monoclinic Ag1 Cu1 O2 in C2/m, no. 12 by r2SCAN -> shear modulus G 18 GPa, E 49 GPa
SrCoMoN3 in Cc by r2SCAN -> E$_f$ -0.57 eV per atom
tetragonal As1 Fe1 La2 N3 Ti1 in P4/nmm, no. 129 by r2SCAN -> shear modulus G 66 GPa, E 167 GPa
monoclinic Ag3 Ge1 In1 O5 in P2$_1$/m, no. 11 by r2SCAN -> theoretical density 7.35 g cm⁻³, energy relative to the most stable decomposition products 26 meV per atom, E$_{coh}$ 3.98 eV per atom
orthorhombic La2 O7 Ti2 in Cmc2$_1$, no. 36 by derived from the RPA on formation and cohesion (on r2SCAN's orbitals) -> E$_{form}$(RPA) normalised by the number of O atoms -5.55 eV
hexagonal Nb3 S6 Ti1 in P6$_3$22, no. 182, double counting: fixed, bands: pbesol, kelvin: 600 by PBEsol+DMFT at 600 K with a fixed double counting, paramagnetic -> paramagnetic DMFT band gap 0.0 eV, largest screened local moment along one axis from paramagnetic DMFT 1.00 Bohr magnetons, largest equal-time local moment ⟨m_z²⟩^(1/2) from dynamical mean-field theory (DMFT) 1.66 Bohr magnetons
monoclinic La2 O6 Pd1 Si1 in C2/c, no. 15 by r2SCAN -> theoretical minimum vertical gap between the valence and conduction bands 2.72 eV
trigonal As9 F1 in P3, no. 143 by r2SCAN+rVV10 -> E$_f$ -0.22 eV per atom